Calculated properties

clean Ru(0001), reaction MoO2Cl* → MoO2* + Cl* (further dissociation; following MoO2Cl2 → MoO2Cl* + Cl*; the grafted Mo is bonded to three Ru of the surface), surface cell area 1.01 nm² by r2SCAN+rVV10 -> TS bond length of the Mo–Cl bond that is cleaved 3.14 Å, νi(TS), lower bound 96 cm-1